DFT results

## Pb3Bi2Se6 (R-3m), scheme: MBD-FI, parts: layers
the tool for HSE06 with many-body dispersion results
exfoliation energy E$_{exf}$ at the HSE06 level with no vdW term: -3.3 meV/Å²